H2Se adsorbed on a free monolayer of MoS2, coverage 0.72 per nm², intact by r²SCAN+rVV10 => shortest nonbonded distance from adsorbate Se to surface S 3.45 Å, largest change in Se-H bond length on adsorption 0.004 Å